crystal & symmetry & case & functional & remark & result \\
\hline
Mo at the Σ11 STGB (boundary plane (113), tilt axis [11̄0]) in fcc Cu & - & substituting for Cu, 4.72 solute atoms per nm² & DFT-LDA & the functionals differ on the solute's moment & magnetic moment of the Mo solute 0.00 μB \\
gas-phase reaction TiCl3(NMe2) → TiCl3 + NMe2 & - & - & r²SCAN-D4//PBE0-D3(BJ) & not checked against measurements & bond dissociation enthalpy at 298 K 308.9 kJ/mol \\
bulk GaF₃ crystal & R-3c & etch reaction GaF3(s) + 3 CH4(g) → Ga(CH3)3(g) + 3 HF(g) & ωB97M-V//r²SCAN+rVV10 & only r2SCAN+rVV10 has a lab check's verdict & overall reaction energy per atom removed 5.56 eV \\
NiSi & Pnma, orthorhombic & F trapped at a vacancy of Si, F next to 3 Ni & RPBE on rescaled r²SCAN geometries & not checked against measurements & binding energy of interstitial F to the vacancy (positive if they attract, without zero-point energy) 2.16 eV; binding energy of interstitial F to the vacancy (positive if they attract, with zero-point energy from r2SCAN) 2.18 eV \\